tetragonal Al3Ge5Si2As2 [P-4m2, no. 115] by PBEsol, Reuss's bound at 300 K => Reuss bulk modulus at 300 K by PBEsol 69.5 GPa
YInS3 [R3m] by r2SCAN+rVV10 => net magnetic moment 0.0 μB per atom
orthorhombic LaNi4Si [Cmmm, no. 65] by DFT-r2SCAN => formation energy -0.5 eV per atom
orthorhombic Bi2SnO5 [Cmc2_1, no. 36] by DFT-r2SCAN => net magnetic moment 0.0 μB per atom
Hf2ZrS6 [C2/m] by DFT-r2SCAN (remark: without LO-TO splitting) => highest zone-center phonon frequency 341 cm⁻¹
cubic Li2MgAl [F-43m, no. 216] by DFT-r2SCAN => density 1.49 g/cm³, energy above competing phases 26 meV/atom, cohesive energy 2.23 eV/atom, states at Fermi level 0.28 per eV per atom
tetragonal TiCuBe2 [P4/mmm, no. 123] by r2SCAN+rVV10 => volume 11 Å³ per atom
orthorhombic beryllium diboride (BeB2) [Fmm2, no. 42] by PET-MAD, harmonic (on a structure that the potential relaxed and DFT didn't) => lowest optical phonon at Γ (negative if imaginary) by a learned potential 476 cm⁻¹, highest phonon at Γ without the LO shift by a learned potential 954 cm⁻¹, lowest phonon among the waves that double the cell (negative if imaginary) by a learned potential -136 cm⁻¹, most imaginary phonon (negative, or 0 if there is none) by a learned potential -136 cm⁻¹
orthorhombic BaSrHf2O6 [Imm2, no. 44] by DFT-r2SCAN (remark: without LO-TO splitting) => highest zone-center phonon frequency 817 cm⁻¹
AlPO4 [Cmcm] by DFT-r2SCAN => formation energy -2.8 eV per atom [experiment: AlPO4 (phase not stated): formation enthalpy = -1733.8 kJ/mol (single crystal, 298 K)]
trigonal CaBe2As2 [P-3m1, no. 164], temperature: 300, grain: 50 by Boltzmann equation in r2SCAN+rVV10 => mean lattice thermal conductivity at 300 K by the Boltzmann equation in r2SCAN 28.60 W/(m K), lattice thermal conductivity in its worst direction at 300 K by the Boltzmann equation in r2SCAN 17.39 W/(m K), ratio of the best direction's lattice thermal conductivity to the worst's at 300 K by the Boltzmann equation in r2SCAN 1.97, mean width of the phonons, as a share of their frequency, at 300 K by the Boltzmann equation in r2SCAN 0.6 %, share of the lattice thermal conductivity that is tunnelling between modes at 300 K by the Boltzmann equation in r2SCAN 0.0 %, lattice thermal conductivity in r2SCAN with dispersion forces at 300 K in grains of 50 nm 13.20 W/(m K)
tetragonal Rb2ZnSiTe4 [I-42m, no. 121] by DFT-r2SCAN => density 4.68 g/cm³, energy above competing phases 7 meV/atom, cohesive energy 2.84 eV/atom
orthorhombic IrPS [Pca2_1, no. 29] by a calculation of effective masses (r2SCAN on HSE06's structure, without spin-orbit coupling) => mean hole mass in r2SCAN 0.76 mₑ, density-of-states mass of the electrons 0.58 mₑ, electron mass in the lightest direction 0.55 mₑ, electron mass in the heaviest direction 0.64 mₑ, electrons' distance to the next band at their edge 1.14 eV, density-of-states mass of the holes 2.01 mₑ
Li5OBr3 [P4/mmm] by DFT-r2SCAN => formation energy -1.8 eV per atom
orthorhombic LiSrGe2 [Pnma, no. 62] by r2SCAN+rVV10 => density 4.36 g/cm³, cohesive energy 3.54 eV/atom, states at Fermi level 0.253 per eV per atom
monoclinic LiLaO2 [P2_1/c, no. 14] by DFT-r2SCAN => volume 13 Å³ per atom
Lu2Ni4SiP3 [P4mm] by r2SCAN, from the optical spectrum => plasma energy of the free electrons 4.46 eV
BaAlH5 [Pna21] by DFT-HSE06 => calculated least direct gap 3.81 eV
tetragonal Ca2RuH4 [I4/mmm, no. 139] by DFT-r2SCAN => density 3.48 g/cm³, states at Fermi level 0.019 per eV per atom
Li4SiS4 [Pnma] by DFT-r2SCAN => density 1.87 g/cm³, energy above competing phases -32 meV/atom, cohesive energy 3.87 eV/atom [experiment: density = 1.864 g/cm³ (orthorhombic, calculated from X-ray cell)]
SrB2S4 [Cc] by DFT-HSE06 => calculated least direct gap 3.55 eV
tetragonal cesium tetrabromopalladate(II) (Cs2PdBr4) [P4/mmm, no. 123] by DFT-HSE06 => calculated band gap 2.8 eV
Be2ThB2O7 [Pmn21] by DFT-HSE06 => calculated least direct gap 6.47 eV
AgPb2Br5 [C2/c] by the Wannier-Mott model (on r2SCAN's masses and permittivity) => radius of the exciton by the Wannier-Mott model 6.2 Å, binding energy of the exciton by the Wannier-Mott model 0.203 eV